Computed values

Ca3SbBr3 (Pm-3m) / GGA-PBEsol / orientationally averaged effective hole mass (harmonic average): 0.307 m_0 / isotropic shear modulus μ (Hill approximation): 20.90 GPa / E$_{Hill}$: 51.81 GPa / C11: 79.80 GPa / C12: 9.88 GPa / C44: 14.61 GPa
AlB4N5 (I-4m2) / GFN1-xTB (tight binding) (remark: doubtful) / orientationally averaged effective hole mass (harmonic average): 1.921 m_0
HLaSeTe (Pm) / rVV10 (remark: doubtful) / orientationally averaged effective hole mass (harmonic average): 0.558 m_0
Cl$_4$CsRb$_2$Tl (I4/mmm) / TASK / orientationally averaged effective hole mass (harmonic average): 0.900 m_0